Calculations on a neutral Ta-on-Nb antisite (site 4 of 5) in TaNb5As2P4 [Cm] (36-atom cell, from the pure elements) with r²SCAN yield an energy of formation of 0.22 eV.

With r2SCAN+D3(BJ)-ATM, we obtain for neutral palladium on the gallium site (PdGa) in Pd₄CuGaAs [P4/mmm, tetragonal] (pure-element reservoirs, 28-atom supercell) an energy of formation of 1.28 eV.